Relaxed structures from a DFT study of these cases:
- H2 adsorbed on a full inhibitor layer of thiophene (bound by thiophene → C4H3S* + ½ H2; 3.9 per nm²) on bare TiN(100)
- the reaction C4H3S* + H2 → thiophene + H* at a full inhibitor layer of thiophene (bound by thiophene → C4H3S* + ½ H2; 3.9 per nm²) on bare TiN(100)

They can include metastable forms and reference structures, such as a clean host or a free molecule. Learned potentials proposed many of the starting structures, and made any amorphous part.

A slab (C28H21N80S7Ti80), relaxed in r2SCAN+rVV10 with the first 80 atoms held:
216
Lattice="13.3585 0 0 0 13.3585 0 0 0 27.5" pbc="T T F"
N 0 0 6
N 6.679 0 6
Ti 4.676 0.668 6
Ti 11.355 0.668 6
N 2.672 1.336 6
N 9.351 1.336 6
Ti 0.668 2.004 6
Ti 7.347 2.004 6
N 5.343 2.672 6
N 12.023 2.672 6
Ti 3.34 3.34 6
Ti 10.019 3.34 6
N 1.336 4.008 6
N 8.015 4.008 6
Ti 6.011 4.676 6
Ti 12.691 4.676 6
N 4.008 5.343 6
N 10.687 5.343 6
Ti 2.004 6.011 6
Ti 8.683 6.011 6
N 0 6.679 6
N 6.679 6.679 6
Ti 4.676 7.347 6
Ti 11.355 7.347 6
N 2.672 8.015 6
N 9.351 8.015 6
Ti 0.668 8.683 6
Ti 7.347 8.683 6
N 5.343 9.351 6
N 12.023 9.351 6
Ti 3.34 10.019 6
Ti 10.019 10.019 6
N 1.336 10.687 6
N 8.015 10.687 6
Ti 6.011 11.355 6
Ti 12.691 11.355 6
N 4.008 12.023 6
N 10.687 12.023 6
Ti 2.004 12.691 6
Ti 8.683 12.691 6
Ti 0 0 8.112
Ti 6.679 0 8.112
N 4.676 0.668 8.112
N 11.355 0.668 8.112
Ti 2.672 1.336 8.112
Ti 9.351 1.336 8.112
N 0.668 2.004 8.112
N 7.347 2.004 8.112
Ti 5.343 2.672 8.112
Ti 12.023 2.672 8.112
N 3.34 3.34 8.112
N 10.019 3.34 8.112
Ti 1.336 4.008 8.112
Ti 8.015 4.008 8.112
N 6.011 4.676 8.112
N 12.691 4.676 8.112
Ti 4.008 5.343 8.112
Ti 10.687 5.343 8.112
N 2.004 6.011 8.112
N 8.683 6.011 8.112
Ti 0 6.679 8.112
Ti 6.679 6.679 8.112
N 4.676 7.347 8.112
N 11.355 7.347 8.112
Ti 2.672 8.015 8.112
Ti 9.351 8.015 8.112
N 0.668 8.683 8.112
N 7.347 8.683 8.112
Ti 5.343 9.351 8.112
Ti 12.023 9.351 8.112
N 3.34 10.019 8.112
N 10.019 10.019 8.112
Ti 1.336 10.687 8.112
Ti 8.015 10.687 8.112
N 6.011 11.355 8.112
N 12.691 11.355 8.112
Ti 4.008 12.023 8.112
Ti 10.687 12.023 8.112
N 2.004 12.691 8.112
N 8.683 12.691 8.112
N 6.678 0 10.247
Ti 4.676 0.689 10.218
Ti 11.369 0.662 10.233
N 2.672 1.336 10.247
N 9.353 1.334 10.247
Ti 0.674 1.99 10.241
Ti 7.347 2.021 10.233
N 5.344 2.673 10.244
Ti 3.343 3.326 10.234
Ti 9.993 3.302 10.235
N 1.342 4.004 10.245
Ti 6.026 4.663 10.223
Ti 12.709 4.693 10.228
N 4.011 5.348 10.247
N 10.681 5.34 10.248
Ti 1.983 6.017 10.212
Ti 8.656 6.032 10.234
N 0.002 6.679 10.244
Ti 4.716 7.364 10.23
Ti 11.381 7.366 10.216
Ti 0.633 8.676 10.232
Ti 7.322 8.679 10.238
N 5.339 9.352 10.242
Ti 3.348 10.005 10.229
Ti 10.024 10.009 10.235
Ti 6.012 11.322 10.218
Ti 12.692 11.353 10.242
N 4.002 12.024 10.244
Ti 1.975 12.708 10.231
Ti 8.692 12.728 10.239
N 12.023 2.677 10.25
N 8.02 4.015 10.251
N 6.679 6.675 10.25
N 2.67 8.013 10.251
N 9.35 8.018 10.254
N 12.016 9.36 10.252
N 1.337 10.683 10.252
N 8.019 10.692 10.257
N 10.685 12.022 10.255
N 13.355 13.355 10.251
Ti 6.677 0.019 12.243
Ti 12.021 2.665 12.245
Ti 4.023 5.343 12.236
Ti 10.69 5.332 12.228
Ti 2.66 8.005 12.248
Ti 4.017 12.009 12.233
N 4.676 0.631 12.275
N 11.378 0.664 12.333
Ti 2.682 1.337 12.305
N 3.339 3.36 12.332
Ti 1.334 4.026 12.293
Ti 8.012 4.007 12.307
N 5.993 4.656 12.291
N 12.675 4.668 12.337
N 2.044 6.013 12.262
N 8.704 6.02 12.315
N 11.364 7.331 12.297
Ti 9.362 8.023 12.298
N 7.351 8.683 12.339
N 9.986 10.041 12.302
Ti 1.335 10.685 12.28
Ti 7.993 10.696 12.286
N 12.676 11.339 12.335
N 6.006 11.39 12.292
Ti 10.683 12.022 12.262
N 2.022 12.689 12.307
N 0.666 2.016 12.371
N 7.34 2.008 12.355
Ti 5.341 2.693 12.442
N 10.027 3.35 12.371
Ti 13.334 6.684 12.427
N 4.668 7.342 12.374
N 0.666 8.685 12.368
Ti 5.309 9.338 12.445
N 3.327 10.017 12.364
N 8.676 12.691 12.365
Ti 0.014 0.02 12.469
Ti 9.352 1.346 12.469
Ti 6.694 6.705 12.457
Ti 12.037 9.351 12.463
C 5.025 2.256 14.519
C 6.805 6.242 14.546
C 0.483 6.392 14.508
C 11.496 9.201 14.534
C 5.52 9.672 14.544
C 9.515 1.278 14.604
C 0.271 13.071 14.59
S 3.365 1.899 14.916
S 0.909 4.754 14.913
S 7.94 4.978 14.923
S 10.385 7.905 14.911
S 7.154 9.96 15.027
S 1.341 11.764 14.982
H 10.132 3.238 15.298
C 1.257 7.217 15.299
H 1.163 8.299 15.253
C 5.812 1.549 15.401
H 6.896 1.588 15.364
S 9.258 13.135 15.418
H 3.623 9.945 15.547
C 9.895 2.211 15.554
C 5.918 6.314 15.597
H 5.11 7.036 15.61
C 4.704 10.033 15.596
C 11.418 10.111 15.561
H 11.983 11.035 15.563
C 13.054 0.134 15.771
H 12.332 0.941 15.81
C 2.154 5.192 16.029
C 3.749 0.79 16.18
C 2.184 6.551 16.157
C 5.104 0.743 16.342
C 7.19 4.534 16.408
C 9.833 8.609 16.382
H 2.717 4.446 16.569
C 6.141 5.374 16.647
C 10.509 9.773 16.609
C 6.741 10.601 16.568
C 5.386 10.536 16.74
C 0.967 11.748 16.659
H 2.973 0.307 16.756
H 2.848 7.063 16.844
C 9.951 1.725 16.887
C 0.093 12.767 16.931
C 9.631 0.395 16.972
H 7.586 3.742 17.024
H 9.102 8.112 17.001
H 5.589 0.143 17.102
H 7.497 10.918 17.269
H 1.425 11.049 17.342
H 5.544 5.323 17.55
H 10.375 10.372 17.503
H 10.223 2.33 17.744
H 4.892 10.836 17.657
H 13.099 12.99 17.931
H 9.596 13.132 17.855

A slab (C28H23N80S7Ti80), relaxed in r2SCAN+rVV10 with the first 80 atoms held:
218
Lattice="13.3585 0 0 0 13.3585 0 0 0 27.5" pbc="T T F"
N 0 0 6
N 6.679 0 6
Ti 4.676 0.668 6
Ti 11.355 0.668 6
N 2.672 1.336 6
N 9.351 1.336 6
Ti 0.668 2.004 6
Ti 7.347 2.004 6
N 5.343 2.672 6
N 12.023 2.672 6
Ti 3.34 3.34 6
Ti 10.019 3.34 6
N 1.336 4.008 6
N 8.015 4.008 6
Ti 6.011 4.676 6
Ti 12.691 4.676 6
N 4.008 5.343 6
N 10.687 5.343 6
Ti 2.004 6.011 6
Ti 8.683 6.011 6
N 0 6.679 6
N 6.679 6.679 6
Ti 4.676 7.347 6
Ti 11.355 7.347 6
N 2.672 8.015 6
N 9.351 8.015 6
Ti 0.668 8.683 6
Ti 7.347 8.683 6
N 5.343 9.351 6
N 12.023 9.351 6
Ti 3.34 10.019 6
Ti 10.019 10.019 6
N 1.336 10.687 6
N 8.015 10.687 6
Ti 6.011 11.355 6
Ti 12.691 11.355 6
N 4.008 12.023 6
N 10.687 12.023 6
Ti 2.004 12.691 6
Ti 8.683 12.691 6
Ti 0 0 8.112
Ti 6.679 0 8.112
N 4.676 0.668 8.112
N 11.355 0.668 8.112
Ti 2.672 1.336 8.112
Ti 9.351 1.336 8.112
N 0.668 2.004 8.112
N 7.347 2.004 8.112
Ti 5.343 2.672 8.112
Ti 12.023 2.672 8.112
N 3.34 3.34 8.112
N 10.019 3.34 8.112
Ti 1.336 4.008 8.112
Ti 8.015 4.008 8.112
N 6.011 4.676 8.112
N 12.691 4.676 8.112
Ti 4.008 5.343 8.112
Ti 10.687 5.343 8.112
N 2.004 6.011 8.112
N 8.683 6.011 8.112
Ti 0 6.679 8.112
Ti 6.679 6.679 8.112
N 4.676 7.347 8.112
N 11.355 7.347 8.112
Ti 2.672 8.015 8.112
Ti 9.351 8.015 8.112
N 0.668 8.683 8.112
N 7.347 8.683 8.112
Ti 5.343 9.351 8.112
Ti 12.023 9.351 8.112
N 3.34 10.019 8.112
N 10.019 10.019 8.112
Ti 1.336 10.687 8.112
Ti 8.015 10.687 8.112
N 6.011 11.355 8.112
N 12.691 11.355 8.112
Ti 4.008 12.023 8.112
Ti 10.687 12.023 8.112
N 2.004 12.691 8.112
N 8.683 12.691 8.112
N 6.678 0.001 10.246
Ti 4.675 0.69 10.219
Ti 11.368 0.661 10.232
N 2.673 1.337 10.248
N 9.353 1.335 10.246
Ti 0.674 1.987 10.24
Ti 7.347 2.022 10.232
N 5.345 2.675 10.246
N 12.024 2.676 10.249
Ti 3.349 3.336 10.24
Ti 9.995 3.302 10.234
N 1.341 4.002 10.247
Ti 6.015 4.67 10.236
Ti 12.708 4.696 10.224
N 4.009 5.348 10.235
N 10.68 5.342 10.246
Ti 1.992 6.014 10.222
Ti 8.654 6.031 10.234
N 0.003 6.679 10.242
Ti 4.714 7.352 10.239
Ti 11.381 7.366 10.218
Ti 0.633 8.673 10.233
Ti 7.321 8.678 10.24
N 5.34 9.35 10.242
Ti 3.351 10.005 10.228
Ti 10.024 10.006 10.235
Ti 6.012 11.325 10.216
Ti 12.693 11.352 10.241
N 4.001 12.024 10.243
Ti 1.975 12.704 10.229
Ti 8.693 12.727 10.239
N 13.355 13.354 10.249
N 8.017 4.015 10.25
N 6.679 6.675 10.255
N 2.671 8.013 10.251
N 9.349 8.017 10.254
N 12.017 9.36 10.252
N 1.338 10.681 10.252
N 8.02 10.692 10.256
N 10.685 12.02 10.255
Ti 6.678 0.018 12.241
Ti 12.019 2.661 12.243
Ti 10.691 5.333 12.226
Ti 2.662 8.01 12.244
Ti 4.016 12.008 12.232
N 4.677 0.632 12.28
N 11.378 0.662 12.331
Ti 2.682 1.336 12.304
N 3.334 3.351 12.328
Ti 1.326 4.018 12.287
Ti 8.013 4.005 12.304
N 5.998 4.659 12.307
N 12.673 4.665 12.32
Ti 4.013 5.341 12.268
N 2.029 6.015 12.277
N 8.705 6.018 12.307
N 11.363 7.331 12.296
Ti 9.361 8.024 12.298
N 7.351 8.684 12.34
N 9.986 10.04 12.3
Ti 1.334 10.686 12.279
Ti 7.994 10.697 12.288
N 12.677 11.337 12.336
N 6.007 11.392 12.285
Ti 10.685 12.021 12.262
N 2.023 12.688 12.307
N 0.664 2.013 12.367
N 7.341 2.007 12.355
Ti 5.345 2.687 12.445
N 10.028 3.35 12.367
Ti 13.345 6.683 12.435
N 4.671 7.349 12.374
N 0.669 8.682 12.378
Ti 5.312 9.337 12.441
N 3.328 10.018 12.362
N 8.677 12.692 12.365
Ti 0.015 0.019 12.467
Ti 9.352 1.346 12.467
Ti 6.697 6.706 12.469
Ti 12.037 9.348 12.463
H 3.58 5.249 14.383
H 4.322 5.421 14.419
C 5.028 2.282 14.527
C 0.372 6.333 14.529
C 11.494 9.206 14.535
C 5.533 9.707 14.534
C 9.522 1.294 14.601
C 6.896 6.303 14.58
C 0.27 13.087 14.588
S 3.365 1.934 14.921
S 0.674 4.666 14.939
S 7.979 4.981 14.901
S 10.375 7.916 14.907
S 7.17 10.003 15.005
S 1.354 11.799 15.002
H 10.161 3.253 15.284
H 6.893 1.676 15.433
S 9.254 13.159 15.424
C 5.809 1.631 15.457
C 9.913 2.23 15.546
C 0.981 7.104 15.494
H 0.922 8.188 15.477
H 3.64 10.029 15.53
C 4.721 10.113 15.573
C 11.421 10.113 15.565
H 11.993 11.032 15.571
C 6.156 6.496 15.727
C 13.038 0.156 15.759
H 12.304 0.954 15.782
H 5.41 7.28 15.802
C 3.739 0.896 16.246
C 1.643 5.025 16.322
C 5.092 0.871 16.43
C 9.824 8.619 16.378
C 7.378 4.654 16.478
C 1.681 6.377 16.505
C 6.763 10.707 16.52
C 10.508 9.776 16.611
C 5.408 10.657 16.696
C 0.968 11.8 16.677
H 2.96 0.433 16.833
C 6.43 5.586 16.791
C 9.968 1.75 16.881
H 2.062 4.244 16.937
C 0.077 12.809 16.931
C 9.636 0.423 16.974
H 9.087 8.124 16.992
H 7.785 3.86 17.084
H 5.571 0.321 17.231
H 7.521 11.047 17.207
H 2.191 6.843 17.34
H 1.433 11.117 17.371
H 10.376 10.373 17.507
H 4.917 10.995 17.601
H 10.249 2.357 17.733
H 5.942 5.624 17.758
H 13.072 13.039 17.925
H 9.6 13.165 17.861

A slab (C28H23N80S7Ti80), relaxed in r2SCAN+rVV10 with the first 80 atoms held:
218
Lattice="13.3585 0 0 0 13.3585 0 0 0 27.5" pbc="T T F"
N 0 0 6
N 6.679 0 6
Ti 4.676 0.668 6
Ti 11.355 0.668 6
N 2.672 1.336 6
N 9.351 1.336 6
Ti 0.668 2.004 6
Ti 7.347 2.004 6
N 5.343 2.672 6
N 12.023 2.672 6
Ti 3.34 3.34 6
Ti 10.019 3.34 6
N 1.336 4.008 6
N 8.015 4.008 6
Ti 6.011 4.676 6
Ti 12.691 4.676 6
N 4.008 5.343 6
N 10.687 5.343 6
Ti 2.004 6.011 6
Ti 8.683 6.011 6
N 0 6.679 6
N 6.679 6.679 6
Ti 4.676 7.347 6
Ti 11.355 7.347 6
N 2.672 8.015 6
N 9.351 8.015 6
Ti 0.668 8.683 6
Ti 7.347 8.683 6
N 5.343 9.351 6
N 12.023 9.351 6
Ti 3.34 10.019 6
Ti 10.019 10.019 6
N 1.336 10.687 6
N 8.015 10.687 6
Ti 6.011 11.355 6
Ti 12.691 11.355 6
N 4.008 12.023 6
N 10.687 12.023 6
Ti 2.004 12.691 6
Ti 8.683 12.691 6
Ti 0 0 8.112
Ti 6.679 0 8.112
N 4.676 0.668 8.112
N 11.355 0.668 8.112
Ti 2.672 1.336 8.112
Ti 9.351 1.336 8.112
N 0.668 2.004 8.112
N 7.347 2.004 8.112
Ti 5.343 2.672 8.112
Ti 12.023 2.672 8.112
N 3.34 3.34 8.112
N 10.019 3.34 8.112
Ti 1.336 4.008 8.112
Ti 8.015 4.008 8.112
N 6.011 4.676 8.112
N 12.691 4.676 8.112
Ti 4.008 5.343 8.112
Ti 10.687 5.343 8.112
N 2.004 6.011 8.112
N 8.683 6.011 8.112
Ti 0 6.679 8.112
Ti 6.679 6.679 8.112
N 4.676 7.347 8.112
N 11.355 7.347 8.112
Ti 2.672 8.015 8.112
Ti 9.351 8.015 8.112
N 0.668 8.683 8.112
N 7.347 8.683 8.112
Ti 5.343 9.351 8.112
Ti 12.023 9.351 8.112
N 3.34 10.019 8.112
N 10.019 10.019 8.112
Ti 1.336 10.687 8.112
Ti 8.015 10.687 8.112
N 6.011 11.355 8.112
N 12.691 11.355 8.112
Ti 4.008 12.023 8.112
Ti 10.687 12.023 8.112
N 2.004 12.691 8.112
N 8.683 12.691 8.112
N 6.679 0 10.246
Ti 4.677 0.692 10.217
Ti 11.369 0.661 10.232
N 2.672 1.335 10.247
N 9.354 1.336 10.247
Ti 0.673 1.985 10.238
Ti 7.348 2.021 10.232
N 5.345 2.674 10.243
N 12.023 2.676 10.248
Ti 3.344 3.326 10.231
Ti 9.993 3.304 10.235
N 1.342 4.005 10.244
Ti 6.025 4.664 10.224
Ti 12.709 4.695 10.222
N 4.007 5.349 10.249
N 10.681 5.342 10.247
Ti 1.982 6.03 10.232
Ti 8.658 6.031 10.233
N 0.002 6.68 10.249
N 6.678 6.675 10.249
Ti 4.708 7.366 10.235
Ti 11.387 7.367 10.222
N 2.671 8.012 10.238
Ti 0.645 8.67 10.246
Ti 7.324 8.679 10.235
N 5.34 9.353 10.241
Ti 3.345 9.995 10.236
Ti 10.022 10.008 10.234
Ti 6.012 11.325 10.216
Ti 12.692 11.349 10.242
N 4.001 12.022 10.245
Ti 1.976 12.706 10.231
Ti 8.693 12.727 10.239
N 13.355 13.353 10.249
N 8.019 4.015 10.252
N 9.351 8.017 10.253
N 12.019 9.359 10.252
N 1.337 10.681 10.255
N 8.019 10.693 10.256
N 10.685 12.021 10.254
Ti 6.677 0.018 12.242
Ti 12.02 2.661 12.242
Ti 4.022 5.338 12.236
Ti 10.69 5.332 12.226
Ti 4.016 12.01 12.232
N 4.677 0.633 12.278
N 11.378 0.663 12.331
Ti 2.682 1.336 12.303
N 3.338 3.358 12.329
Ti 1.336 4.017 12.285
Ti 8.012 4.01 12.307
N 5.993 4.655 12.29
N 12.674 4.661 12.301
N 2.031 6.011 12.307
N 8.703 6.02 12.314
N 11.361 7.332 12.299
Ti 2.674 8.012 12.274
Ti 9.359 8.021 12.296
N 7.351 8.682 12.336
N 9.985 10.041 12.298
Ti 1.332 10.688 12.282
Ti 7.996 10.697 12.29
N 12.677 11.338 12.337
N 6.009 11.393 12.288
Ti 10.684 12.022 12.261
N 2.022 12.688 12.31
N 0.666 2.012 12.362
N 7.34 2.009 12.355
Ti 5.342 2.69 12.443
N 10.028 3.351 12.371
N 4.679 7.341 12.363
N 0.663 8.681 12.388
Ti 5.322 9.346 12.434
N 3.332 10.026 12.359
N 8.677 12.692 12.365
Ti 0.014 0.02 12.467
Ti 9.352 1.348 12.467
Ti 6.687 6.706 12.456
Ti 13.339 6.675 12.456
Ti 12.037 9.347 12.463
H 2.445 7.805 14.449
H 3.131 8.133 14.382
C 5.017 2.281 14.521
C 6.782 6.242 14.547
C 11.478 9.218 14.532
C 5.537 9.714 14.536
C 9.514 1.296 14.601
C 0.175 6.244 14.572
C 0.262 13.093 14.589
S 3.352 1.956 14.923
S 0.602 4.584 14.886
S 7.933 4.995 14.927
S 10.362 7.929 14.912
S 7.187 9.959 15.002
S 1.341 11.802 15.007
H 10.136 3.259 15.288
C 5.795 1.611 15.44
H 6.879 1.639 15.407
S 9.247 13.159 15.422
C 9.891 2.234 15.548
H 3.661 10.146 15.526
C 5.893 6.303 15.597
H 5.077 7.017 15.618
C 11.415 10.125 15.564
C 4.744 10.176 15.566
H 11.988 11.044 15.567
C 0.521 6.961 15.696
C 13.031 0.167 15.76
H 12.3 0.967 15.781
H 0.333 8.028 15.771
C 3.72 0.905 16.239
C 5.074 0.858 16.414
C 7.19 4.546 16.414
C 1.323 4.891 16.419
C 9.826 8.629 16.389
C 6.807 10.708 16.503
C 10.512 9.787 16.618
C 6.128 5.369 16.65
C 1.153 6.21 16.732
C 5.452 10.714 16.679
C 0.956 11.809 16.682
H 2.938 0.451 16.829
C 9.937 1.755 16.884
C 0.069 12.822 16.933
C 9.612 0.426 16.975
H 7.597 3.761 17.032
H 1.739 4.096 17.017
H 9.097 8.133 17.011
H 5.55 0.298 17.208
H 7.578 11.03 17.185
H 1.42 11.127 17.378
H 5.527 5.311 17.549
H 10.39 10.381 17.516
H 4.973 11.085 17.577
H 10.207 2.364 17.738
H 1.463 6.632 17.68
H 13.064 13.055 17.927
H 9.571 13.169 17.861

A slab (C28H21N80S7Ti80), relaxed in r2SCAN+rVV10 with the first 80 atoms held:
216
Lattice="13.3585 0 0 0 13.3585 0 0 0 27.5" pbc="T T F"
N 0 0 6
N 6.679 0 6
Ti 4.676 0.668 6
Ti 11.355 0.668 6
N 2.672 1.336 6
N 9.351 1.336 6
Ti 0.668 2.004 6
Ti 7.347 2.004 6
N 5.343 2.672 6
N 12.023 2.672 6
Ti 3.34 3.34 6
Ti 10.019 3.34 6
N 1.336 4.008 6
N 8.015 4.008 6
Ti 6.011 4.676 6
Ti 12.691 4.676 6
N 4.008 5.343 6
N 10.687 5.343 6
Ti 2.004 6.011 6
Ti 8.683 6.011 6
N 0 6.679 6
N 6.679 6.679 6
Ti 4.676 7.347 6
Ti 11.355 7.347 6
N 2.672 8.015 6
N 9.351 8.015 6
Ti 0.668 8.683 6
Ti 7.347 8.683 6
N 5.343 9.351 6
N 12.023 9.351 6
Ti 3.34 10.019 6
Ti 10.019 10.019 6
N 1.336 10.687 6
N 8.015 10.687 6
Ti 6.011 11.355 6
Ti 12.691 11.355 6
N 4.008 12.023 6
N 10.687 12.023 6
Ti 2.004 12.691 6
Ti 8.683 12.691 6
Ti 0 0 8.112
Ti 6.679 0 8.112
N 4.676 0.668 8.112
N 11.355 0.668 8.112
Ti 2.672 1.336 8.112
Ti 9.351 1.336 8.112
N 0.668 2.004 8.112
N 7.347 2.004 8.112
Ti 5.343 2.672 8.112
Ti 12.023 2.672 8.112
N 3.34 3.34 8.112
N 10.019 3.34 8.112
Ti 1.336 4.008 8.112
Ti 8.015 4.008 8.112
N 6.011 4.676 8.112
N 12.691 4.676 8.112
Ti 4.008 5.343 8.112
Ti 10.687 5.343 8.112
N 2.004 6.011 8.112
N 8.683 6.011 8.112
Ti 0 6.679 8.112
Ti 6.679 6.679 8.112
N 4.676 7.347 8.112
N 11.355 7.347 8.112
Ti 2.672 8.015 8.112
Ti 9.351 8.015 8.112
N 0.668 8.683 8.112
N 7.347 8.683 8.112
Ti 5.343 9.351 8.112
Ti 12.023 9.351 8.112
N 3.34 10.019 8.112
N 10.019 10.019 8.112
Ti 1.336 10.687 8.112
Ti 8.015 10.687 8.112
N 6.011 11.355 8.112
N 12.691 11.355 8.112
Ti 4.008 12.023 8.112
Ti 10.687 12.023 8.112
N 2.004 12.691 8.112
N 8.683 12.691 8.112
N 6.678 0 10.247
Ti 4.677 0.689 10.218
Ti 11.369 0.662 10.233
N 2.672 1.335 10.247
N 9.354 1.335 10.247
Ti 0.674 1.989 10.241
Ti 7.348 2.02 10.233
N 5.345 2.673 10.244
N 12.024 2.676 10.25
Ti 3.344 3.325 10.234
Ti 9.994 3.304 10.235
N 1.341 4.003 10.245
Ti 6.026 4.663 10.222
Ti 12.708 4.694 10.228
N 4.01 5.348 10.247
N 10.681 5.341 10.248
Ti 1.982 6.017 10.213
Ti 8.656 6.031 10.235
N 0.002 6.679 10.244
N 6.679 6.675 10.25
Ti 4.716 7.363 10.228
Ti 11.381 7.366 10.216
Ti 0.634 8.676 10.232
Ti 7.323 8.68 10.237
N 5.34 9.352 10.242
Ti 3.349 10.005 10.229
Ti 10.023 10.008 10.235
Ti 6.011 11.324 10.218
Ti 12.692 11.352 10.241
N 4.001 12.024 10.244
Ti 1.975 12.708 10.231
Ti 8.692 12.727 10.239
N 8.02 4.015 10.252
N 2.671 8.013 10.251
N 9.35 8.017 10.254
N 12.016 9.36 10.251
N 1.337 10.682 10.252
N 8.019 10.693 10.257
N 10.684 12.021 10.254
N 13.355 13.355 10.25
Ti 6.677 0.018 12.243
Ti 12.022 2.663 12.245
Ti 4.023 5.342 12.236
Ti 10.69 5.332 12.228
Ti 2.663 8.005 12.248
Ti 4.015 12.008 12.233
N 4.676 0.631 12.275
N 11.378 0.663 12.332
Ti 2.681 1.337 12.305
N 3.339 3.36 12.332
Ti 1.334 4.025 12.293
Ti 8.012 4.007 12.307
N 5.993 4.655 12.29
N 12.675 4.668 12.335
N 2.044 6.013 12.264
N 8.704 6.02 12.315
N 11.364 7.331 12.297
Ti 9.361 8.022 12.298
N 7.35 8.682 12.338
N 9.986 10.04 12.301
Ti 1.334 10.684 12.279
Ti 7.993 10.696 12.288
N 12.676 11.338 12.335
N 6.006 11.39 12.292
Ti 10.683 12.022 12.262
N 2.022 12.688 12.308
N 0.666 2.016 12.37
N 7.341 2.009 12.354
Ti 5.341 2.693 12.443
N 10.027 3.35 12.371
Ti 13.336 6.685 12.429
N 4.668 7.341 12.373
N 0.666 8.685 12.368
Ti 5.311 9.338 12.444
N 3.327 10.016 12.364
N 8.676 12.691 12.365
Ti 0.014 0.018 12.469
Ti 9.352 1.346 12.469
Ti 6.691 6.705 12.456
Ti 12.036 9.351 12.463
C 5.024 2.26 14.519
C 6.793 6.24 14.545
C 0.476 6.389 14.51
C 11.496 9.2 14.534
C 5.528 9.675 14.541
C 9.514 1.283 14.603
C 0.267 13.075 14.59
S 3.364 1.904 14.917
S 0.897 4.748 14.914
S 7.934 4.985 14.928
S 10.386 7.903 14.912
S 7.164 9.963 15.019
S 1.341 11.773 14.992
H 10.129 3.245 15.297
C 1.24 7.21 15.314
H 1.148 8.292 15.27
C 5.811 1.563 15.411
H 6.896 1.604 15.375
S 9.256 13.141 15.419
H 3.633 9.972 15.541
C 9.891 2.218 15.554
C 5.899 6.306 15.59
H 5.084 7.022 15.598
C 4.714 10.055 15.588
C 11.419 10.11 15.562
H 11.984 11.033 15.563
C 13.041 0.139 15.766
H 12.314 0.942 15.798
C 2.127 5.181 16.047
C 3.748 0.809 16.193
C 2.156 6.54 16.181
C 5.102 0.767 16.359
C 7.18 4.537 16.41
C 9.835 8.607 16.383
H 2.682 4.433 16.591
C 6.122 5.368 16.642
C 10.511 9.77 16.61
C 6.754 10.629 16.55
C 5.399 10.572 16.725
C 0.958 11.762 16.667
H 2.972 0.33 16.772
C 9.944 1.734 16.887
H 2.811 7.049 16.879
C 0.077 12.778 16.931
C 9.625 0.403 16.974
H 7.578 3.749 17.029
H 9.105 8.109 17.002
H 5.587 0.178 17.127
H 7.512 10.953 17.247
H 1.415 11.068 17.355
H 5.52 5.313 17.541
H 10.377 10.368 17.505
H 4.907 10.886 17.638
H 10.215 2.34 17.743
H 13.076 13.002 17.928
H 9.589 13.142 17.857
